Computed values

PBEsol ΔSCF on r2SCAN+rVV10 geometries predicts that a surface Hf atom (bonded to 6 O, and to Cl of the adsorbate; 1.4 Å below the adsorbate-free surface's top heavy atom; Hf-O 2.07 to 2.13 Å, Hf-adsorbate Cl 2.93 Å; one of 2 alike) beside the adsorbed product of the step SiCl3* → SiCl2* + Cl* (earlier: Si2Cl6 dissociates at its bond to SiCl3; SiCl3 = trichlorosilyl) on bare monoclinic HfO2(-111) (coverage 0.76 per nm²) (remark: its lab check passed, but had no case like this; its calibration, in a metal, may not carry over; the product may have lower forms; less sure for a transition metal in a compound) has a binding energy Eb of the hafnium 4f7/2 level with respect to the vacuum level of the surface without adsorbates (calibrated to one measured line) of 21.31 eV.